First-principles data

MgRuAl [Amm2, no. 38] by HISS → computed band gap 0.00 eV
HfPdBi [P-62m, no. 189] by HSE → computed band gap 0.00 eV
Re3VS6Se2 [P3m1] by rVV10 → computed band gap 0.00 eV
C32H30O8S2 [P-1], at 1 GPa by rev-vdW-DF2 → computed band gap 0.71 eV